We ran PET-OMAD-S (machine-learned potential) on AgRu3 [P4/mmm] (remark: without LO-TO splitting) and found that its maximum zone-center phonon frequency (no LO-TO splitting) is 210 cm⁻¹.
When SnGa2Li [Fm-3m] is calculated with PET-OMat-S (machine-learned potential) (remark: without LO-TO splitting), the maximum zone-center phonon frequency (no LO-TO splitting) is 176 cm⁻¹.